Calculations on an Au–S defect pair (Au_{Si}–S_{Si}) in c-silicon (charge +1, spin 1, about C3v symmetry, nucleus: S with 3 Si at 2.32 Å and 1 Au at 2.71 Å, part of the defect, 2.71 Å from the atom with the most spin) with HSE06 (remark: the ground state is unsure; the isotropic part lacks core polarization) yield a ³³S A-tensor eigenvalue with the smallest absolute value of -1.62 MHz, a principal component of A(³³S) with the second-largest magnitude of -1.62 MHz and a ³³S HFC tensor principal component (largest in magnitude) of -2.98 MHz.
With HSE06, we obtain for Cd on Ga's site next to S on N's site in wurtzite GaN in P63mc (charge +1, spin 1/2, about C1 symmetry, nucleus: S with 3 Ga at 2.22 to 2.24 Å and 1 Cd at 2.40 Å, part of the defect, 3.48 Å from the atom with the most spin) (remark: the isotropic part lacks core polarization) a ³³S A-tensor eigenvalue with the smallest absolute value of -3.47 MHz, a principal component of A(³³S) with the second-largest magnitude of -3.85 MHz and a ³³S HFC tensor principal component (largest in magnitude) of 4.64 MHz.
With HSE06, we obtain for Be on C's site next to S on C's site in C in Fd-3m (charge -1, spin 1/2, about Cs symmetry, nucleus: S with 3 C at 1.70 to 1.78 Å and 1 Be at 1.76 Å, part of the defect and with the most spin) (remark: the isotropic part lacks core polarization) a ³³S A-tensor eigenvalue with the smallest absolute value of -4.46 MHz, a principal component of A(³³S) with the second-largest magnitude of -7.46 MHz and a ³³S HFC tensor principal component (largest in magnitude) of 71.9 MHz.
Calculations on O on C's site next to S on C's site in 4H-SiC in P63mc (4H polytype, charge +1, spin 1/2, on the hexagonal site of C and the hexagonal site of C, about C1 symmetry, nucleus: S with 4 Si at 2.15 to 2.48 Å, part of the defect, 3.61 Å from the atom with the most spin) with HSE06 (remark: probably depends on the cell's size; sensitive to the k-mesh; the isotropic part lacks core polarization) yield a ³³S A-tensor eigenvalue with the smallest absolute value of 1.61 MHz, a principal component of A(³³S) with the second-largest magnitude of 2.11 MHz and a ³³S HFC tensor principal component (largest in magnitude) of 6.04 MHz.